Calculated properties

Q: What does r2SCAN give for Na6WO6 [R-3]?
A: The calculated band gap is 3.42 eV.

Task: estimate the diffusion Monte Carlo on cohesion (with LDA's fixed nodes, against r2SCAN) result for calcium hexafluorosilicate [R-3].
Answer: change in cohesive energy on going from DFT to diffusion QMC 0.02 eV/atom

Q: What does r2SCAN give for potassium bromate [R3m]?
A: The total magnetic moment per atom is 0.00 μB per atom.

Task: estimate the r2SCAN result for Co4Zn5 [I4/mmm].
Answer: total magnetic moment per atom 0.70 μB per atom

Q: What does r2SCAN+rVV10 give for the (001) surface of cubic FeV2O4 (remark: may be polar)?
A: The specific surface energy is 1.60 J/m^2.

Task: estimate the r2SCAN+U result for KSrTiOsO6 [F-43m].
Answer: modulus of rigidity (G) 115 GPa and Young's modulus of elasticity 288 GPa

Q: What does r2SCAN give for Ir5Bi [P-1]?
A: The heat of formation is 0.03 eV/atom.

Q: What does isotropic Eliashberg theory in r2SCAN give for WRu3 [P63/mmc]?
A: The Tc (iso. Eliashberg, r2SCAN) is 9.2 K.